| Crystal | Space group | System | Theory | Remark | Result |
|---|---|---|---|---|---|
| hexagonal YPt2Al3 | P6/mmm, #191 | - | hybrid DFT (HSE06) | - | cell volume per atom 17.4 Å³ per atom |
| YNbN2 | P63/mmc | - | AM05 | - | average DOS within approximately ±0.2 eV of the Fermi level 0.021 states/eV per atom |
| rhombohedral Ti2N | R-3m, #166 | - | DFT (r2SCAN) | without LO-TO splitting | maximum zone-center phonon frequency (no LO-TO splitting) 617 1/cm |
| cubic Mg2AlNbO6 | Fm-3m, #225 | - | SevenNet-0 (machine-learned potential) | - | cell volume per atom 11.2 Å³ per atom |
| monoclinic AlPSeS2 | C2/m, #12 | - | PET-OMAD-S+D3(BJ) (machine-learned potential) | - | enthalpy of formation -0.49 eV/atom |
| WZnAl2 | I-4m2 | - | mBEEF | - | average DOS within approximately ±0.2 eV of the Fermi level 0.124 states/eV per atom |
| trigonal Ba3Mg2Cu2As4 | P-3m1, #164 | - | PET-OMat-S (machine-learned potential) | - | enthalpy of formation -0.83 eV/atom |
| B1 ZrC | - | (110) in-plane biaxial strain of -3% | LDA+SOC | - | average DOS within approximately ±0.2 eV of the Fermi level 0.147 states/eV per atom |
| RbCdClBr2 | P21/m | - | DFT (PBEsol) | - | modulus of rigidity (Hill average) 7.32 GPa; E_Hill 19.26 GPa; Poisson's ratio from the Hill-averaged bulk and shear moduli 0.315; polycrystalline P-wave velocity 2.560 km/s; transverse wave speed c_T in a polycrystalline solid 1.331 km/s |
| orthorhombic CsAuZnTe2 | Cmme, #67 | - | MACE-MPA-0 (machine-learned potential) | - | modulus of rigidity (Hill average) 6.75 GPa; E_Hill 17.74 GPa; Poisson's ratio from the Hill-averaged bulk and shear moduli 0.314; polycrystalline P-wave velocity 2.067 km/s; transverse wave speed c_T in a polycrystalline solid 1.076 km/s; θ_D from elastic constants 107.5 K |
| tetragonal VNi6Bi | P4/mmm, #123 | (001) in-plane biaxial strain of -2% | DFT (PBEsol) | doubtful: the average over energy may be far from the value at the Fermi level itself, and can even change the other way | average DOS within approximately ±0.2 eV of the Fermi level 0.793 states/eV per atom |
| monoclinic Nb2RuMo | C2/m, #12 | - | PET-MAD-S 1.6 (machine-learned potential) | without LO-TO splitting | maximum zone-center phonon frequency (no LO-TO splitting) 232 1/cm |